amorphous InGaZnO4 of low density (4.75 g/cm³), Ga atom (bonded to 4 O; 3.55 Å from the defect) at interstitial H (charge -1; as H on metal; nearest metals Ga at 1.5 Å, Ga at 3.6 Å, Ga at 3.6 Å and Zn at 3.9 Å) by HSE06 on r²SCAN geometries (remark: such values missed their lab check; a learned potential made the glass; usually not the lowest form at this charge) => ⁷¹Ga quadrupolar coupling constant C_Q 22.1 MHz